Computed values

| Crystal | System | Theory | Remark | Result |
|---|---|---|---|---|
| AlN (wurtzite), Ca content 16.7% and Zr content 16.7% of cation sites | (0001) film at +1% biaxial strain, one quasi-random Al32Ca8Zr8N48 cell, single domain | r2SCAN | not checked against measurements | elastic tensor component C11 259 GPa; elastic tensor component C12 123 GPa; elastic tensor component C13 109 GPa; elastic tensor component C33 203 GPa; elastic tensor component C44 86 GPa |
| polar orthorhombic (Pca21) ZrO2 with Co on 3.12% of the cation sites and compensating vacancies on 1.56% of the O sites | stress-free, one quasi-random Zr31CoO63 cell, single domain, axis 1 the long one and 3 along the polarization as counted from fluorite | LDA | not checked against measurements; the gap is narrow, which makes responses unsure | elastic tensor component C11 370 GPa; elastic tensor component C22 372 GPa; elastic tensor component C33 366 GPa; elastic tensor component C23 126 GPa; elastic tensor component C13 121 GPa; elastic tensor component C12 150 GPa |
| ZrO2:(Gd,Ta) in the polar Pca2₁ phase, on 6.25% and 6.25% of cation sites respectively | stress-free, one quasi-random Zr28Gd2Ta2O64 cell, single domain, axis 1 the long one and 3 along the polarization as counted from fluorite | r2SCAN+rVV10 | not checked against measurements | elastic tensor component C11 361 GPa; elastic tensor component C22 380 GPa; elastic tensor component C33 362 GPa; elastic tensor component C23 124 GPa; elastic tensor component C13 108 GPa; elastic tensor component C12 142 GPa |
| Pca2₁ Hf0.5Zr0.5O2 with 3.12% Al on cation sites and 1.56% F on anion sites | stress-free, one quasi-random Zr16Hf15AlO63F cell, single domain, axis 1 the long one and 3 along the polarization as counted from fluorite | HSE06 | not checked against measurements | elastic tensor component C11 336 GPa; elastic tensor component C22 404 GPa; elastic tensor component C33 401 GPa; elastic tensor component C23 131 GPa; elastic tensor component C13 94 GPa; elastic tensor component C12 128 GPa |
| HfO2:Nd (Pca2₁, 6.25% cation-site substitution, 1.56% of O sites vacant for charge balance) | (001) film at -2% biaxial strain, one quasi-random Hf30Nd2O63 cell, single domain, axis 1 the long one and 3 along the polarization as counted from fluorite | PBEsol | not checked against measurements | elastic tensor component C11 418 GPa; elastic tensor component C22 374 GPa; elastic tensor component C33 397 GPa; elastic tensor component C23 141 GPa; elastic tensor component C13 139 GPa; elastic tensor component C12 184 GPa |
| polar orthorhombic (Pca21) Hf0.5Zr0.5O2 with Ti on 18.8% of the cation sites | stress-free, one quasi-random Hf13Zr13Ti6O64 cell, single domain, axis 1 the long one and 3 along the polarization as counted from fluorite | r2SCAN | not checked against measurements | elastic tensor component C11 181 GPa; elastic tensor component C22 354 GPa; elastic tensor component C33 347 GPa; elastic tensor component C23 101 GPa; elastic tensor component C13 24 GPa; elastic tensor component C12 60 GPa |
| wurtzite AlN with Zn on 8.33% of the cation sites and Hf on 8.33% of the cation sites | (0001) film at +3% biaxial strain, one quasi-random Al40Zn4Hf4N48 cell, single domain | LDA | not checked against measurements | elastic tensor component C11 314 GPa; elastic tensor component C12 114 GPa; elastic tensor component C13 119 GPa; elastic tensor component C33 221 GPa; elastic tensor component C44 115 GPa |
| wurtzite Al0.67Sc0.33N with Mg on 6.25% of the cation sites and compensating vacancies on 2.08% of the N sites | stress-free, one quasi-random Al29Sc16Mg3N47 cell, single domain | PBEsol | not checked against measurements | elastic tensor component C11 269 GPa; elastic tensor component C12 140 GPa; elastic tensor component C13 122 GPa; elastic tensor component C33 157 GPa; elastic tensor component C44 89 GPa |